DFT-PBEsol predicts that a neutral La-on-Zn antisite defect (La_Zn) (14-fold site) in La4PtZn3 (P4/mmm) (supercell size: 32 atoms) has a DOS within ~0.4 eV of EF of 0.914 states/eV per atom. DFT-PBEsol predicts that Au3Ag3Al2 (P-62m) has a DOS within ~0.4 eV of EF of 0.215 states/eV per atom. MS-PBEl gives RhPd3Te6 (R3) a DOS within ~0.4 eV of EF of 0.527 states/eV per atom. BEEF-vdW predicts that Au3Cu13 (Amm2) has a DOS within ~0.4 eV of EF of 0.286 states/eV per atom. AM05 gives D011 NiAl3 a DOS within ~0.4 eV of EF of 0.288 states/eV per atom. hybrid DFT (HSE06) predicts that Au substituting for In (Au_In) in A15 Nb3In (x_Au = 12.5%) has a DOS within ~0.4 eV of EF of 0.960 states/eV per atom. DFT (r2SCAN) predicts that the neutral Pt vacancy (V_Pt) in Co4PtNi (Pmm2) (supercell size: 36 atoms) has a DOS within ~0.4 eV of EF of 0.910 states/eV per atom, an electron spin polarization in an energy window around EF of -68.54 %, a M_tot per cell of 50.27 Bohr magnetons and a maximum atom-resolved spin moment of 1.987 Bohr magnetons. rMGGAC gives Au substituting for Co (next to 4 Co, 4 Pd and 4 Pt) in Co5Pt3Pd2 (P4/mmm) (20% Au) (remark: doubtful) a DOS within ~0.4 eV of EF of 0.823 states/eV per atom, an electron spin polarization in an energy window around EF of -23.90 %, a M_tot per cell of 5.062 Bohr magnetons and a maximum atom-resolved spin moment of 2.271 Bohr magnetons.